At the LDA level, a (1 1 0) slab of NiAg8 (space group I4/mmm) (6.0 Å film) shows a density of electronic states g(E) within roughly 0.2 eV on either side of the Fermi level of 0.399 states/eV per atom. At the r2SCAN level, a (10-10) slab of Mn2Co3Ge (space group P-3m1) (10.4 Å film) shows a density of electronic states g(E) within roughly 0.2 eV on either side of the Fermi level of 0.521 states/eV per atom, a spin polarisation near the Fermi level of 38.28 % and a maximum local spin moment of 3.871 μB. At the LDA level, the (110) surface of HfPtCuIn (space group F-43m) (4.6 Å film) shows a density of electronic states g(E) within roughly 0.2 eV on either side of the Fermi level of 0.661 states/eV per atom. According to r2SCAN, a (11-20) slab of Ti2CAs (space group R-3m) (7.9 Å film) has a density of electronic states g(E) within roughly 0.2 eV on either side of the Fermi level of 0.361 states/eV per atom. At the HSEsol level, Ti5WGe2Si2 (space group Cmmm) shows a density of electronic states g(E) within roughly 0.2 eV on either side of the Fermi level of 0.509 states/eV per atom. According to HSE06+D3(BJ), a sheet of TaWS4 (space group Pmmn) (3 layers) has a density of electronic states g(E) within roughly 0.2 eV on either side of the Fermi level of 0.268 states/eV per atom. According to SG4, the (010) surface of La8CuSn2 (space group P-1) (12.9 Å film) has a density of electronic states g(E) within roughly 0.2 eV on either side of the Fermi level of 0.994 states/eV per atom. At the r2SCAN level, a (1 1 0) slab of ScZrRu2 (space group Fm-3m) (9.0 Å film) shows a density of electronic states g(E) within roughly 0.2 eV on either side of the Fermi level of 0.845 states/eV per atom. At the r2SCAN+SOC level, the (001) surface of Ti2Ge (space group I4/mmm) (7.1 Å film) shows a density of electronic states g(E) within roughly 0.2 eV on either side of the Fermi level of 1.349 states/eV per atom. According to PBEsol, a (1 1 0) slab of PdAu2Sn2Sb2 (space group C2/m) (11.9 Å film) has a density of electronic states g(E) within roughly 0.2 eV on either side of the Fermi level of 0.384 states/eV per atom. According to vdW-DF3-opt2, the (001) surface of Rh2ZnIn5 (space group P42/m) (7.1 Å film) has a density of electronic states g(E) within roughly 0.2 eV on either side of the Fermi level of 0.573 states/eV per atom. At the HSE06 level, a (0 1 0) slab of Sr2CaGa2Ge2 (space group Immm) (9.2 Å film) shows a density of electronic states g(E) within roughly 0.2 eV on either side of the Fermi level of 0.436 states/eV per atom. At the LDA level, Cu7Zn2 (space group P-62m) shows a density of electronic states g(E) within roughly 0.2 eV on either side of the Fermi level of 0.284 states/eV per atom. According to PBEsol, the (11-20) surface of FeCoPt (space group P-6m2) (10.2 Å film) has a density of electronic states g(E) within roughly 0.2 eV on either side of the Fermi level of 0.756 states/eV per atom, a spin polarisation near the Fermi level of -58.93 % and a maximum local spin moment of 2.908 μB. At the rev-vdW-DF2 level, a two-dimensional crystal of PdF4 (space group Cmce) (1 layer) shows a density of electronic states g(E) within roughly 0.2 eV on either side of the Fermi level of 0.595 states/eV per atom. According to r2SCAN, a (10-10) slab of Zr2Ni4InGa (space group P-3m1) (3.6 Å film) has a density of electronic states g(E) within roughly 0.2 eV on either side of the Fermi level of 0.972 states/eV per atom. At the r2SCAN level, a (0 0 1) slab of Sc3Ir2Ga4 (space group C2/m) (13.9 Å film) shows a density of electronic states g(E) within roughly 0.2 eV on either side of the Fermi level of 0.524 states/eV per atom. At the r2SCAN level, a (1 1 0) slab of TiNbV (space group P4/nmm) (4.5 Å film) shows a density of electronic states g(E) within roughly 0.2 eV on either side of the Fermi level of 1.570 states/eV per atom. At the r2SCAN+D3(BJ) level, the (010) surface of Zr2Ti3RuN6 (space group C2/m) (9.2 Å film) shows a density of electronic states g(E) within roughly 0.2 eV on either side of the Fermi level of 0.610 states/eV per atom. At the MS-PBEl level, a (1 0 0) slab of BaPd2SnSb (space group P4/nmm) (9.3 Å film) shows a density of electronic states g(E) within roughly 0.2 eV on either side of the Fermi level of 0.654 states/eV per atom. At the HSE06 level, the (001) surface of Zr2Ti2N3 (space group C2/m) (10.2 Å film) shows a density of electronic states g(E) within roughly 0.2 eV on either side of the Fermi level of 0.298 states/eV per atom. According to HSE06, a (11-20) slab of SrMgAu2Ge2 (space group P-3m1) (11.1 Å film) (remark: doubtful) has a density of electronic states g(E) within roughly 0.2 eV on either side of the Fermi level of 0.360 states/eV per atom. At the BEEF-vdW level, a (0 1 0) slab of MoRuGe4 (space group P21/m) (7.0 Å film) shows a density of electronic states g(E) within roughly 0.2 eV on either side of the Fermi level of 0.396 states/eV per atom. At the HSE06 level, a (11-20) film of CoCu2Al (about 8 Å thick) shows a density of electronic states g(E) within roughly 0.2 eV on either side of the Fermi level of 0.224 states/eV per atom, a spin polarisation near the Fermi level of 2.33 % and a maximum local spin moment of 1.985 μB.